[transition-state theory on r2SCAN on r2SCAN+rVV10 geometries] OSG (SiCOH) with one methyl group per three Si atoms (modeled as Si₃₀C₁₀O₅₅H₃₀), one triplet O2 molecule (remark: not checked against measurements; the glass is a bond-switching model; the search can miss sites where the gas takes an electron or reacts; uncertain by an order of magnitude or more; a real film may be far more permeable; in some cells what the saddle joins is unconfirmed, or the top is approximate, as no saddle converged): log10 P (P in mol m⁻¹ s⁻¹ Pa⁻¹, dilute gas, 25 °C, median of 5 cells) = -23.3, log10 P (P in mol m⁻¹ s⁻¹ Pa⁻¹, dilute gas, 200 °C, median of 5 cells) = -20.0, log10 P (P in mol m⁻¹ s⁻¹ Pa⁻¹, dilute gas, 400 °C, median of 5 cells) = -18.3
[transition-state theory on r2SCAN+rVV10] SiO₂ (amorphous, Si:OH = 6:1, model formula Si₃₆O₇₅H₆), one CO molecule, at one cell's bottleneck, centred 2.35 Å from the nearest atom of the undisturbed glass, closest contact C to O 2.55 Å (remark: not checked against measurements; the glass is a bond-switching model; one of the path's saddles is unconfirmed, so the barrier may be too low; uncertain by an order of magnitude or more; a real film may be far more permeable): common logarithm of that cell's permeation coefficient in mol/(m s Pa) for a dilute gas at 25 °C = -20.4, common logarithm of that cell's permeation coefficient in mol/(m s Pa) for a dilute gas at 200 °C = -18.5, common logarithm of that cell's permeation coefficient in mol/(m s Pa) for a dilute gas at 400 °C = -17.5
[transition-state theory on rev-vdW-DF2 on r2SCAN+rVV10 geometries] Si₄O₅N₂ in the amorphous state, one HF molecule (remark: not checked against measurements; a learned potential made the glass; may hold only below about 10^3 Pa; for the intact gas, which may also react with the glass; uncertain by an order of magnitude or more; a real film may be far more permeable; in some cells the gas reacts beyond the saddle, or one of the path's saddles is unconfirmed, so the barrier may be too low, or the top is approximate, as no saddle converged): log10 P (P in mol m⁻¹ s⁻¹ Pa⁻¹, dilute gas, 25 °C, median of 5 cells) = -25.6
[transition-state theory on r2SCAN+rVV10] hydrogenated amorphous silicon carbon nitride (SiCN:H) with 39 at.% H (model composition Si₃₆N₂₂C₂₈H₅₄), one triplet O2 molecule, at one cell's bottleneck, centred 2.04 Å from the nearest atom of the undisturbed glass, closest contact O to H 2.20 Å (remark: not checked against measurements; the glass is a bond-switching model; the search can miss sites where the gas takes an electron or reacts; uncertain by an order of magnitude or more; a real film may be far more permeable): common logarithm of that cell's permeation coefficient in mol/(m s Pa) for a dilute gas at 25 °C = -19.1, common logarithm of that cell's permeation coefficient in mol/(m s Pa) for a dilute gas at 200 °C = -17.5, common logarithm of that cell's permeation coefficient in mol/(m s Pa) for a dilute gas at 400 °C = -16.6
[transition-state theory on r2SCAN+rVV10] a-SiOₓ (x = 1.75, Si₄₀O₇₀ model), one H2O molecule, at one cell's bottleneck, in a ring of 7 Si and 6 O atoms, centred 1.98 Å from the nearest atom of the undisturbed glass, closest contact H to O 1.80 Å (remark: not checked against measurements; the glass is a bond-switching model; uncertain by an order of magnitude or more; a real film may be far more permeable): common logarithm of that cell's permeation coefficient in mol/(m s Pa) for a dilute gas at 200 °C = -20.0, common logarithm of that cell's permeation coefficient in mol/(m s Pa) for a dilute gas at 400 °C = -18.6, common logarithm of that cell's permeation coefficient in mol/(m s Pa) for a dilute gas at 900 °C = -17.1
[transition-state theory on r2SCAN on r2SCAN+rVV10 geometries] Al₂O₃ in the amorphous state, one N2 molecule (remark: not checked against measurements; a learned potential made the glass; for the intact gas, which may also react with the glass; uncertain by an order of magnitude or more; a real film may be far more permeable; in some cells a lower path may be missing, or the gas is partly an ion, which semilocal DFT favours, or one of the path's saddles is unconfirmed, so the barrier may be too low, or the gas only turns or shifts at the saddle): log10 P (P in mol m⁻¹ s⁻¹ Pa⁻¹, dilute gas, 25 °C, median of 5 cells) = -108.1, log10 P (P in mol m⁻¹ s⁻¹ Pa⁻¹, dilute gas, 200 °C, median of 5 cells) = -74.1, log10 P (P in mol m⁻¹ s⁻¹ Pa⁻¹, dilute gas, 400 °C, median of 5 cells) = -56.9
[transition-state theory on r2SCAN+rVV10] organosilicate glass (SiCOH) with two methyl groups to three Si (modelled as Si27C18O45H54), one CO molecule, at one cell's bottleneck, centred 1.38 Å from the nearest atom of the undisturbed glass, closest contact O to H 2.39 Å (remark: not checked against measurements; the glass is a bond-switching model; one of the path's saddles is unconfirmed, so the barrier may be too low; uncertain by an order of magnitude or more; a real film may be far more permeable): common logarithm of that cell's permeation coefficient in mol/(m s Pa) for a dilute gas at 25 °C = -18.7, common logarithm of that cell's permeation coefficient in mol/(m s Pa) for a dilute gas at 200 °C = -17.1, common logarithm of that cell's permeation coefficient in mol/(m s Pa) for a dilute gas at 400 °C = -16.2
[transition-state theory on r2SCAN+rVV10] a-SiC:H with 42 at.% H (modeled as Si₄₀C₄₄H₆₀), one HF molecule, at one cell's bottleneck, in a ring of 12 Si and 12 C atoms, centred 1.52 Å from the nearest atom of the undisturbed glass, closest contact H to H 1.15 Å (remark: not checked against measurements; the glass is a bond-switching model; uncertain by an order of magnitude or more; a real film may be far more permeable): common logarithm of that cell's permeation coefficient in mol/(m s Pa) for a dilute gas at 200 °C = -23.3, common logarithm of that cell's permeation coefficient in mol/(m s Pa) for a dilute gas at 400 °C = -20.9
[transition-state theory on r2SCAN+rVV10] low-density amorphous SiO₂ network, one N2 molecule, at one cell's bottleneck, in a ring of 8 Si and 8 O atoms, centred 2.76 Å from the nearest atom of the undisturbed glass, closest contact N to O 2.84 Å (remark: not checked against measurements; the glass is a bond-switching model; one of the path's saddles is unconfirmed, so the barrier may be too low; the top is approximate, as no saddle converged; uncertain by an order of magnitude or more; a real film may be far more permeable): common logarithm of that cell's permeation coefficient in mol/(m s Pa) for a dilute gas at 25 °C = -13.3, common logarithm of that cell's permeation coefficient in mol/(m s Pa) for a dilute gas at 200 °C = -13.6, common logarithm of that cell's permeation coefficient in mol/(m s Pa) for a dilute gas at 400 °C = -13.7, common logarithm of that cell's permeation coefficient in mol/(m s Pa) for a dilute gas at 900 °C = -13.7
[transition-state theory on r2SCAN+rVV10] TiO₂ in the amorphous state, one H2O molecule (remark: not checked against measurements; a learned potential made the glass; for the intact gas, which may also react with the glass; uncertain by an order of magnitude or more; a real film may be far more permeable; in some cells the gas reacts beyond the saddle, or a lower path may be missing, or the gas only turns or shifts at the saddle): log10 P (P in mol m⁻¹ s⁻¹ Pa⁻¹, dilute gas, 200 °C, median of 5 cells) = -32.0, log10 P (P in mol m⁻¹ s⁻¹ Pa⁻¹, dilute gas, 400 °C, median of 5 cells) = -27.3
[transition-state theory on r2SCAN on r2SCAN+rVV10 geometries] amorphous Si₂₈B₂₄N₅₄C₈H₁₀ cell representing SiBCN with 8 at.% H, one HF molecule (remark: not checked against measurements; the glass is a bond-switching model; for the intact gas, which may also react with the glass; may be too low, as a cell with no path isn't counted; uncertain by an order of magnitude or more; a real film may be far more permeable; in some cells the gas reacts beyond the saddle): log10 P (P in mol m⁻¹ s⁻¹ Pa⁻¹, dilute gas, 200 °C, median of 3 cells) = -15.6, log10 P (P in mol m⁻¹ s⁻¹ Pa⁻¹, dilute gas, 400 °C, median of 3 cells) = -15.3
[transition-state theory on PBE0-D3(BJ) on r2SCAN+rVV10 geometries] amorphous Si₄₀O₄₀N₁₈C₁₀H₁₄ cell representing SiOCN with 11 at.% H, one Kr atom (remark: not checked against measurements; the glass is a bond-switching model; may hold only below about 10^4 Pa; uncertain by an order of magnitude or more; a real film may be far more permeable): log10 P (P in mol m⁻¹ s⁻¹ Pa⁻¹, dilute gas, 25 °C, median of 5 cells) = -38.5
[transition-state theory on r2SCAN+rVV10] hydrogenated amorphous carbon (a-C:H) with 36% H (modelled as C96H54), one Kr atom (remark: not checked against measurements; the glass is a bond-switching model; uncertain by an order of magnitude or more; a real film may be far more permeable): log10 P (P in mol m⁻¹ s⁻¹ Pa⁻¹, dilute gas, 25 °C, median of 5 cells) = -62.8, log10 P (P in mol m⁻¹ s⁻¹ Pa⁻¹, dilute gas, 200 °C, median of 5 cells) = -44.8, log10 P (P in mol m⁻¹ s⁻¹ Pa⁻¹, dilute gas, 400 °C, median of 5 cells) = -35.7
[transition-state theory on r2SCAN+rVV10] Si₃₂P₄O₇₄ supercell representing PSG with Si/P = 8, one H2O molecule, at one cell's bottleneck, in a ring of 8 Si and 8 O atoms, centred 1.46 Å from the nearest atom of the undisturbed glass, closest contact H to O 1.56 Å (remark: not checked against measurements; the glass is a bond-switching model; a lower path may be missing; uncertain by an order of magnitude or more; a real film may be far more permeable): common logarithm of that cell's permeation coefficient in mol/(m s Pa) for a dilute gas at 200 °C = -18.6, common logarithm of that cell's permeation coefficient in mol/(m s Pa) for a dilute gas at 400 °C = -17.8, common logarithm of that cell's permeation coefficient in mol/(m s Pa) for a dilute gas at 900 °C = -16.9
[transition-state theory on PBE0-D3(BJ) on r2SCAN+rVV10 geometries] a-SiOₓ (x = 1.5, Si₄₄O₆₆ model), one H2O molecule (remark: not checked against measurements; the glass is a bond-switching model; uncertain by an order of magnitude or more; a real film may be far more permeable): log10 P (P in mol m⁻¹ s⁻¹ Pa⁻¹, dilute gas, 200 °C, median of 5 cells) = -20.2, log10 P (P in mol m⁻¹ s⁻¹ Pa⁻¹, dilute gas, 400 °C, median of 5 cells) = -18.9, log10 P (P in mol m⁻¹ s⁻¹ Pa⁻¹, dilute gas, 900 °C, median of 5 cells) = -17.5
[transition-state theory on r2SCAN+rVV10] Si₂₂C₂₂O₃₃H₆₆ model of organosilicate glass (SiCOH) with a methyl-to-silicon ratio of 1, one NH3 molecule, at one cell's bottleneck, centred 1.5 Å from the nearest atom of the undisturbed glass, closest contact H to H 2.00 Å (remark: not checked against measurements; the glass is a bond-switching model; one of the path's saddles is unconfirmed, so the barrier may be too low; uncertain by an order of magnitude or more; a real film may be far more permeable): common logarithm of that cell's permeation coefficient in mol/(m s Pa) for a dilute gas at 25 °C = -19.9, common logarithm of that cell's permeation coefficient in mol/(m s Pa) for a dilute gas at 200 °C = -18.0, common logarithm of that cell's permeation coefficient in mol/(m s Pa) for a dilute gas at 400 °C = -16.9
[transition-state theory on r2SCAN+rVV10] bridged organosilica glass (SiCOH) with 25% CH₂ and 75% O bridges (simulated as Si₃₂C₁₆O₄₈H₃₂), one NH3 molecule, at one cell's bottleneck, in a ring of 9 Si, 3 C and 6 O atoms, centred 2.07 Å from the nearest atom of the undisturbed glass, closest contact H to O 1.94 Å (remark: not checked against measurements; the glass is a bond-switching model; uncertain by an order of magnitude or more; a real film may be far more permeable): common logarithm of that cell's permeation coefficient in mol/(m s Pa) for a dilute gas at 200 °C = -18.7, common logarithm of that cell's permeation coefficient in mol/(m s Pa) for a dilute gas at 400 °C = -17.4
[transition-state theory on r2SCAN+rVV10] borophosphosilicate glass (BPSG) with 3 B and 2 P atoms per 14 Si atoms (Si₂₈B₆P₄O₇₅ cell), one CO2 molecule, at one cell's bottleneck, in a ring of 5 Si, 3 B, 1 P and 9 O atoms, centred 1.69 Å from the nearest atom of the undisturbed glass, closest contact C to O 2.37 Å (remark: not checked against measurements; the glass is a bond-switching model; uncertain by an order of magnitude or more; a real film may be far more permeable): common logarithm of that cell's permeation coefficient in mol/(m s Pa) for a dilute gas at 200 °C = -29.7, common logarithm of that cell's permeation coefficient in mol/(m s Pa) for a dilute gas at 400 °C = -25.6, common logarithm of that cell's permeation coefficient in mol/(m s Pa) for a dilute gas at 900 °C = -21.3
[transition-state theory on r2SCAN+rVV10] ZrO₂ in the amorphous state, one Ar atom, at one cell's bottleneck, in a ring of 5 Zr and 5 O atoms, centred 1.75 Å from the nearest atom of the undisturbed glass, closest contact Ar to O 2.45 Å (remark: not checked against measurements; a learned potential made the glass; bonds of the glass change; a lower path may be missing; uncertain by an order of magnitude or more; a real film may be far more permeable): common logarithm of that cell's permeation coefficient in mol/(m s Pa) for a dilute gas at 25 °C = -104.1, common logarithm of that cell's permeation coefficient in mol/(m s Pa) for a dilute gas at 200 °C = -71.0, common logarithm of that cell's permeation coefficient in mol/(m s Pa) for a dilute gas at 400 °C = -54.2
[transition-state theory on r2SCAN+rVV10] hydrogenated amorphous silicon, with 10% H (modelled as H12Si108), one HCl molecule (remark: not checked against measurements; a learned potential made the glass; for the intact gas, which may also react with the glass; may be too low, as a cell with no path isn't counted; uncertain by an order of magnitude or more; a real film may be far more permeable): log10 P (P in mol m⁻¹ s⁻¹ Pa⁻¹, dilute gas, 25 °C, median of 2 cells) = -56.7, log10 P (P in mol m⁻¹ s⁻¹ Pa⁻¹, dilute gas, 200 °C, median of 2 cells) = -41.5, log10 P (P in mol m⁻¹ s⁻¹ Pa⁻¹, dilute gas, 400 °C, median of 2 cells) = -33.8
[transition-state theory on r2SCAN+rVV10] non-crystalline silicon oxycarbide containing 9 atom % C but no H (simulation cell Si₄₂C₁₀O₆₄), one H2 molecule, at one cell's bottleneck, in a ring of 9 Si and 9 O atoms, centred 2.41 Å from the nearest atom of the undisturbed glass, closest contact H to O 2.11 Å (remark: not checked against measurements; the glass is a bond-switching model; uncertain by an order of magnitude or more; a real film may be far more permeable): common logarithm of that cell's permeation coefficient in mol/(m s Pa) for a dilute gas at 25 °C = -15.5, common logarithm of that cell's permeation coefficient in mol/(m s Pa) for a dilute gas at 200 °C = -14.4, common logarithm of that cell's permeation coefficient in mol/(m s Pa) for a dilute gas at 400 °C = -13.8, common logarithm of that cell's permeation coefficient in mol/(m s Pa) for a dilute gas at 900 °C = -13.0
[transition-state theory on PBE0-D3(BJ) on r2SCAN+rVV10 geometries] hydrogenated amorphous silicon carbon nitride (SiCN:H) with 21 at.% H (model composition Si₄₆N₃₂C₂₆H₂₈), one He atom (remark: not checked against measurements; the glass is a bond-switching model; uncertain by an order of magnitude or more; a real film may be far more permeable): log10 P (P in mol m⁻¹ s⁻¹ Pa⁻¹, dilute gas, 25 °C, median of 5 cells) = -23.4, log10 P (P in mol m⁻¹ s⁻¹ Pa⁻¹, dilute gas, 200 °C, median of 5 cells) = -19.6, log10 P (P in mol m⁻¹ s⁻¹ Pa⁻¹, dilute gas, 400 °C, median of 5 cells) = -17.8
[transition-state theory on r2SCAN+rVV10] HfO₂ in the amorphous state, one Kr atom (remark: not checked against measurements; a learned potential made the glass; uncertain by an order of magnitude or more; a real film may be far more permeable; in some cells the gas only turns or shifts at the saddle, or the barrier is only a lower bound for its path, or a lower path may be missing, or one of the path's saddles is unconfirmed, so the barrier may be too low): log10 P (P in mol m⁻¹ s⁻¹ Pa⁻¹, dilute gas, 25 °C, median of 5 cells) = -123.2, log10 P (P in mol m⁻¹ s⁻¹ Pa⁻¹, dilute gas, 200 °C, median of 5 cells) = -83.0, log10 P (P in mol m⁻¹ s⁻¹ Pa⁻¹, dilute gas, 400 °C, median of 5 cells) = -62.6
[transition-state theory on rev-vdW-DF2 on r2SCAN+rVV10 geometries] Al₃O₃N in the amorphous state, one Ar atom (remark: not checked against measurements; a learned potential made the glass; uncertain by an order of magnitude or more; a real film may be far more permeable; in some cells one of the path's saddles is unconfirmed, so the barrier may be too low, or a lower path may be missing): log10 P (P in mol m⁻¹ s⁻¹ Pa⁻¹, dilute gas, 25 °C, median of 5 cells) = -107.6, log10 P (P in mol m⁻¹ s⁻¹ Pa⁻¹, dilute gas, 200 °C, median of 5 cells) = -73.2, log10 P (P in mol m⁻¹ s⁻¹ Pa⁻¹, dilute gas, 400 °C, median of 5 cells) = -55.7